Computed values

At the optB86b-vdW on r2SCAN geometries level, a Pd_C center in hexagonal molybdenum monocarbide (space group P-6m2, #187) (remark: not checked against measurements) shows a solution energy (against bulk Pd and diamond) of 6.79 eV.
At the r2SCAN+rVV10 level, polar orthorhombic (Pca21) ZrO2 with Ti on 12.5% of the cation sites ((001) film at 0% biaxial strain, one quasi-random Zr28Ti4O64 cell, uniform polarization reversal through the tetragonal structure) (remark: not checked against measurements) shows a switching barrier of 38.3 meV per formula unit, an energy of the reversed state relative to the start, with the dopants left in place of 4.4 meV per formula unit and a spontaneous polarization (half the charge switched along c) of 51.3 μC/cm².
At the RPBE//r2SCAN+rVV10 level, the reaction Mg* + 2 F* + C2H6(g) → Mg vacancy + MgF(C2H5)(g) + HF(g) at a top Mg atom (originally bonded to 5 F) on MgF2(110) (1.58 nm² cell) (remark: r2SCAN+rVV10 missed its lab check on which materials etch) shows an overall reaction energy per atom removed of 6.46 eV.
According to r2SCAN+rVV10 with HSE06 band edges + a hydrogenic model with r2SCAN's band mass, a Hf_Pb center in rock salt lead(II) selenide (space group Fm-3m, #225) (remark: spin-orbit coupling matters here, and is left out; less sure for a partly filled d or f shell; this method missed its lab check) has a transition level above valence band (+2/+1) of 0.72 eV, a transition level below conduction band (+2/+1) of 0.00 eV, a transition level above valence band (+1/0) of 0.72 eV and a transition level below conduction band (+1/0) of 0.00 eV.
According to HSE06, interstitial O near the interface of amorphous Al2O3 on amorphous In3GaZn2O8 (2.3 Å into the amorphous Al2O3 from interface 1, bonded to 2 O at charge +2, bonded to 1 Al + 1 In + 1 Zn at charge -2) (remark: one site in one model; a metastable level; the defect moves or rebonds away from this site; its depth differs with its charge; this method missed its lab check; includes rebonding) has a mass-weighted displacement ΔQ between the charge states (0/-1) of 17.6 amu^½ Å.
At the r2SCAN+rVV10 level, AlN(0001), with three F for every four top Al atoms, after adsorbing 1.0 HF per nm² (1.00 nm² cell) (remark: a rebuilt layer, which a real surface needn't reach; from a provisional projection; the polar slab has an unscreened field) shows a mean H-F ICOHP (added H bonded to 1 F) of -6.26 eV and a mean H-F bond order ICOBI (added H bonded to 1 F) of 0.44.
At the DD-PBE0 level, an interstitial O2 molecule in amorphous In-Ga-Zn oxide (In:Ga:Zn = 1:1:2) (at a site beside a void where it rests at charge 0 as a triplet O2 molecule, with O bonded to no metal, and O bonded to no metal) (remark: a learned potential made the glass; not checked against measurements, and a related check on crystals missed; one site in one model; includes a lasting rearrangement of the glass) shows a transition level below conduction band (0/-2) of 0.98 eV, a transition level below conduction band (0/-1) of 1.03 eV and a transition level below conduction band (-1/-2) of 0.94 eV.
According to transition-state theory on r2SCAN+rVV10, the reaction Nb-O + H2S → Nb-SH + H-O of one molecule with one Nb-O bond in amorphous phase of Nb2O5 (at one 2.01 Å bond picked for a low transition state, with the attacked Nb bonded to 5 O, and the leaving O to 2 Nb at an angle of 151° to the bond) (remark: not checked against measurements; a learned potential made the glass; other bonds change too; may be several orders of magnitude too high; the search is unsure in glasses with a metal; the attacked bond doesn't fully break; no tunnelling or back reaction) has a log10 of the rate constant in s⁻¹ (once the molecule is beside the bond, 25 °C) of 7.3 and a log10 of the rate per bond in s⁻¹ (in equilibrium with the gas at 1 bar, 25 °C) of 2.4.